{"compound": "(Si2O)≡Si• + H near the interface of Hf0.5Zr0.5O2/SiO2 on Si(001)", "system": "distance from interface 1 0.6 Å, within Si, upper (001) face adjoining SiO2", "method": "r2SCAN", "remark": "one site in one model; this method missed its lab check", "length of the Si-H bond, charge 0 [angstrom]": 1.480, "harmonic-approximation Si-H stretch wavenumber ν̃ at q = 0 [cm⁻¹]": 2223, "fundamental Si-H stretch frequency (anharmonic), charge state 0 [cm⁻¹]": 2152, "Si-D stretch frequency in the harmonic approximation, charge state 0 [cm⁻¹]": 1599, "anharmonically corrected Si-D stretch wavenumber for charge state 0 [cm⁻¹]": 1563}